Calculated properties

NdPS4 in I41/acd; r2SCAN shifted to the HSE06 gap; refractive index at 589 nm (across c): 2.42; refractive index at 589 nm (along c): 2.46
monoclinic CaP₃ in C2/m, #12; r2SCAN shifted to the HSE06 gap; refractive index at 589 nm (at 31° from c): 3.61; refractive index at 589 nm (at 47° from a): 3.76; refractive index at 589 nm (along b): 3.79
triclinic C₉H₂₀Cl₂O₄Ti in P-1, #2; r2SCAN+rVV10 shifted to the HSE06 gap; refractive index at 589 nm (nearly perpendicular to the bc plane): 1.66; refractive index at 589 nm (at 38° from b): 1.68; refractive index at 589 nm (at 20° from c): 1.74
monoclinic Cu₂MgF₈ in P2₁/c, #14; r2SCAN shifted to the HSE06 gap; refractive index at 589 nm (along b): 1.42; refractive index at 589 nm (at 50° from a): 1.80; refractive index at 589 nm (at 31° from c): 1.83
orthorhombic AgGaSeS in I2₁2₁2₁, #24; r2SCAN shifted to the HSE06 gap; refractive index at 589 nm (along a): 2.87; refractive index at 589 nm (along b): 2.84; refractive index at 589 nm (along c): 2.78
orthorhombic TlEuMo₂O₈ in Pbcn, #60; r2SCAN shifted to the HSE06 gap; refractive index at 589 nm (along a): 2.05; refractive index at 589 nm (along b): 2.06; refractive index at 589 nm (along c): 2.06
rhombohedral Mg₃Sb₂ in R-3c, #167; r2SCAN+rVV10 shifted to the HSE06 gap; refractive index at 589 nm (across c): 4.01; refractive index at 589 nm (along c): 4.22
monoclinic Zn(O₂)F₂ in P2/c, #13; r2SCAN+rVV10 shifted to the HSE06 gap; refractive index at 589 nm (along b): 1.44; refractive index at 589 nm (along c): 1.45; refractive index at 589 nm (along a): 1.54
CsTl2SrCl5 in Immm; r2SCAN shifted to the HSE06 gap + spin-orbit coupling; refractive index at 589 nm (along a): 1.79; refractive index at 589 nm (along b): 1.81; refractive index at 589 nm (along c): 1.87
orthorhombic MnIn₂Br₄ in Fddd, #70; r2SCAN+U+rVV10 shifted to the HSE06 gap; refractive index at 589 nm (along a): 2.08; refractive index at 589 nm (along b): 2.14; refractive index at 589 nm (along c): 2.19
monoclinic CaSiF₆·2H₂O in P2₁/c, #14; r2SCAN shifted to the HSE06 gap; refractive index at 589 nm (at 10° from a): 1.42; refractive index at 589 nm (along b): 1.42; refractive index at 589 nm (at 11° from c): 1.43
monoclinic CuPtTeO₆ in C2/c, #15; r2SCAN shifted to the HSE06 gap; refractive index at 589 nm (at 21° from c): 2.34; refractive index at 589 nm (at 27° from a): 2.49; refractive index at 589 nm (along b): 2.56
rhombohedral K₄CeAc₃S₈ in R-3m, #166; r2SCAN+rVV10 shifted to the HSE06 gap; refractive index at 589 nm (across c): 2.02; refractive index at 589 nm (along c): 1.93
orthorhombic Ca₂GeTe₄ in Pnma, #62; r2SCAN+rVV10 shifted to the HSE06 gap; refractive index at 589 nm (along a): 3.28; refractive index at 589 nm (along b): 2.95; refractive index at 589 nm (along c): 3.28
rhombohedral Na₃Y₃TcO₈ in R-3m, #166; r2SCAN shifted to the HSE06 gap; refractive index at 589 nm (across c): 1.94; refractive index at 589 nm (along c): 1.79
monoclinic C₁₂H₁₅N₃O₇S in P2₁, #4; r2SCAN+rVV10 shifted to the HSE06 gap; refractive index at 589 nm (along a): 1.60; refractive index at 589 nm (along b): 1.91; refractive index at 589 nm (perpendicular to the ab plane): 1.99